Calculated properties

When Pt<sub>2</sub>SnSe<sub>6</sub> (space group No. 164) (-2.4% uniaxial strain along [1-100], other dimensions held) is calculated with PBE+D3(BJ), the mean density of states in a window of roughly ±0.2 eV centred on E<sub>F</sub> is 0.168 states/eV per atom, the elastic strain energy is 5.893 meV/atom and the tension-positive uniaxial stress is -3.719 GPa. We ran LDA on HfSeTe (space group No. 164) (on the lattice of MoSeTe) and found that its mean density of states in a window of roughly ±0.2 eV centred on E<sub>F</sub> is 0.772 states/eV per atom. We ran LDA on CoCrAs (space group No. 189) (remark: not the ground state) and found that its mean density of states in a window of roughly ±0.2 eV centred on E<sub>F</sub> is 1.185 states/eV per atom, its spin polarization ratio near the Fermi energy is 19.41 % and its maximum site-projected spin moment is 2.570 μB. When SnSi<sub>3</sub>C<sub>2</sub>Ge<sub>2</sub> (space group No. 35) (at 5 GPa) is calculated with PBEsol, the mean density of states in a window of roughly ±0.2 eV centred on E<sub>F</sub> is 0.207 states/eV per atom. When Zr3Sn (space group Fm-3m) is calculated with r2SCAN, the mean density of states in a window of roughly ±0.2 eV centred on E<sub>F</sub> is 1.505 states/eV per atom and the average Fermi velocity is 2.279 10⁵ m/s. When Mg3CuO4 (space group Pm-3m) (-0.5% biaxial strain in the (001) plane) is calculated with r2SCAN, the mean density of states in a window of roughly ±0.2 eV centred on E<sub>F</sub> is 0.169 states/eV per atom, the elastic strain energy is 0.578 meV/atom and the average in-plane stress (tensile positive) is -1.718 GPa. We ran revPBE on NbTaN<sub>2</sub> (space group No. 12) (-1.5% biaxial strain in the (001) plane) and found that its mean density of states in a window of roughly ±0.2 eV centred on E<sub>F</sub> is 0.179 states/eV per atom. We ran LDA on K<sub>4</sub>PCl (space group No. 166) (remark: doubtful: it relaxed to a cell whose proportions differ from the given one's by over 8%) and found that its mean density of states in a window of roughly ±0.2 eV centred on E<sub>F</sub> is 0.078 states/eV per atom, its shear modulus (VRH average) is 7.26 GPa, its Hill-averaged Young's modulus is 18.88 GPa, its elastic stiffness constant C<sub>11</sub> is 34.21 GPa, its elastic stiffness constant C<sub>12</sub> is 14.31 GPa and its elastic stiffness constant C<sub>13</sub> is 12.19 GPa. We ran PBE on Fe4Co2PtNi (space group C2/m) (-1% biaxial strain in the (001) plane) and found that its mean density of states in a window of roughly ±0.2 eV centred on E<sub>F</sub> is 0.868 states/eV per atom, its spin polarization ratio near the Fermi energy is -58.89 %, its maximum site-projected spin moment is 2.646 μB, its elastic strain energy is 3.327 meV/atom and its average in-plane stress (tensile positive) is -4.339 GPa. We ran LDA on Al<sub>2</sub>B<sub>2</sub>N<sub>3</sub>As (space group No. 160) (at 1 GPa) and found that its mean density of states in a window of roughly ±0.2 eV centred on E<sub>F</sub> is 0.098 states/eV per atom. We ran r2SCAN on TaSiC<sub>2</sub> (space group No. 156) and found that its mean density of states in a window of roughly ±0.2 eV centred on E<sub>F</sub> is 0.460 states/eV per atom and its average Fermi velocity is 3.325 10⁵ m/s. We ran vdW-DF2 on SbNbTe4 (space group P-6m2) (-1.2% uniaxial strain along [1-100]) and found that its mean density of states in a window of roughly ±0.2 eV centred on E<sub>F</sub> is 0.894 states/eV per atom. We ran r2SCAN on WZrC<sub>2</sub> (space group No. 187) and found that its mean density of states in a window of roughly ±0.2 eV centred on E<sub>F</sub> is 0.581 states/eV per atom and its average Fermi velocity is 3.064 10⁵ m/s. We ran PBE+SOC on rock-salt VC (space group Fm-3m) and found that its mean density of states in a window of roughly ±0.2 eV centred on E<sub>F</sub> is 0.571 states/eV per atom and its average Fermi velocity is 4.642 10⁵ m/s. We ran LDA on SnPbLi (space group No. 194) (remark: doubtful) and found that its mean density of states in a window of roughly ±0.2 eV centred on E<sub>F</sub> is 0.436 states/eV per atom. When GaSbAs2 (space group R3m) (on the lattice of GaAlAs2) is calculated with PBEsol, the mean density of states in a window of roughly ±0.2 eV centred on E<sub>F</sub> is 0.473 states/eV per atom and the average Fermi velocity is 8.254 10⁵ m/s.